Calculated properties

Crystal & Symmetry & System & Method & Result \\
\hline
TiPtNi$_{2}$ & P4/mmm & - & r2SCAN+SOC & calculated band gap 0.00 eV \\
ScCuSi & P6$_{3}$/mmc & +1.6% biaxial strain parallel to (0001) & PBEsol & volume 15.7 Å³/atom \\
CaScSe$_{2}$ & R$\bar{3}$m & lattice parameters set to CaYSe$_{2}$ values & r²SCAN & mean distance to the nearest neighbour 2.878 Å; mean distance from the Sc site to its 6 nearest neighbours 2.840 Å \\
K$_{2}$Na$_{2}$MgZn$_{3}$P$_{4}$ & Fmm2 & - & AM05 & mean electron mass 0.15 m_e \\
HfNb$_{2}$WN$_{4}$ & Pmm2 & - & PBEsol & density of states within about 0.2 eV of the Fermi level 0.221 states/eV per atom; shear modulus (Hill average) 203.1 GPa; Young's modulus (Hill average) 507.0 GPa; Poisson's ratio (Hill average) 0.248; longitudinal speed of sound in a polycrystal 7.130 km/s; transverse speed of sound in a polycrystal 4.127 km/s \\
Cs2AgBr & P4/mmm & on the lattice of Cs2AgI & GW (G0W0@r2SCAN) & calculated band gap 2.14 eV \\
InSn2Sb & R3m & - & BEEF-vdW & density of states within about 0.2 eV of the Fermi level 0.559 states/eV per atom; mean Fermi velocity 8.567 10⁵ m/s \\
WMoO$_{4}$ & R3m & - & evGW0@r2SCAN & calculated band gap 1.07 eV \\